Simulation summary

1. CH3O adsorbed on Rh(111) already carrying 3.0 CH2CHCH2 adsorbates per square nanometre, 1.01 nm² cell: rev-vdW-DF2 smallest bond length between O of the adsorbate and Rh of the surface 2.11 Å, d(C–H) in the adsorbate 1.10 Å, d(C–O) in the adsorbate 1.42 Å